First-principles data

Task: estimate the PBEsol result for threefold F in HfO2, 2 nm on 1.6 nm of SiO2 with a dipole of −0.2 V.
Answer: equivalent SiO₂ thickness 2.05 nm